Compound, Symmetry, Case, Functional, "Nearest-neighbour Sn–Al distance, charge state 0 [Å]", "Distance of the Sn atom from the lattice site, charge 0 [Å]"
InAl3As4, P-43m, "tin on the arsenic site, an ordered alloy", r2SCAN, 2.60, 0.07